{"compound": "Cd4STeSe2", "space_group": "Pc", "method": "r2SCAN+SOC", "remark": "doubtful: it includes the strain energy of another functional's geometry", "enthalpy of formation [eV/atom]": -0.71}
{"compound": "CoPdO2 delafossite", "system": "(0001)-plane biaxial strain: -1.2%", "observed": "unstrained CoPdO2 (delafossite, R-3m): a = 2.83, c = 17.743 Å", "method": "DFT (r2SCAN)", "cell parameter a [Å]": 2.792, "length of lattice vector c [Å]": 17.86, "mass density [g/cm³]": 8.158, "average nearest-neighbor distance [Å]": 1.913, "shortest O–neighbor distance in the first coordination shell [Å]": 1.883, "longest O bond length in the first coordination shell [Å]": 2.002}
{"compound": "AgKF2", "space_group": "P6_3/mmc", "method": "PBEsol+D3(BJ)", "remark": "doubtful: it includes the strain energy of another functional's geometry", "enthalpy of formation [eV/atom]": -1.76}
{"compound": "NaK2RbCl4", "space_group": "P2/m", "method": "TM", "harmonic average of the effective mass of holes over crystal directions [m_0]": 1.557}
{"compound": "Ga3PdIr2", "space_group": "P4/mmm", "method": "MN12-SX", "calculated band gap Eg [eV]": 0.00}
{"compound": "Ag2Sc3Mg", "space_group": "P4/mmm", "method": "DFT (r2SCAN)", "calculated band gap Eg [eV]": 0.00}
{"compound": "Rb2Na2MgZn3As4", "space_group": "Fmm2", "method": "DFT-PBEsol", "lowest ω_opt(Γ) (< 0 if imaginary) [cm-1]": 67.58}
{"compound": "In2YCsBr6", "space_group": "R3", "method": "r2SCAN0", "calculated band gap Eg [eV]": 4.44}